LDA gives $\mathrm{In_{Al}}$ (next to 6 Al and 6 V) in tetragonal V$_2$Al$_3$ (P4/m, no. 83) (substitution level 1/18) (remark: doubtful: it includes the strain energy of another functional's geometry) a substitution energy of 1.0 eV.
rev-vdW-DF2 predicts that Sr substituting for Ca in CaF2 (Pnma) (1 in 8) has a computed widest gap near the Fermi level of 7.439 eV and a computed gap between filled and empty levels of 7.439 eV. Experiment gives undoped CaF2 (Fm-3m) a band gap of 12.1 eV (bulk).